DFT results

ScZr2N3 [P-3m1] was studied in DFT-PBEsol, where its elastic shear modulus equals 169 GPa and its modulus of elasticity in tension equals 414 GPa.
Ti4AlN3 [P6_3/mmc] was studied in DFT-PBEsol, where its elastic shear modulus equals 161 GPa and its modulus of elasticity in tension equals 386 GPa. In experiments on Ti4AlN3 (P63/mmc), the shear modulus is 127 GPa (polycrystal, less than 1 vol% TiN) and the Young's modulus is 310 GPa (polycrystal, under 1 vol% TiN).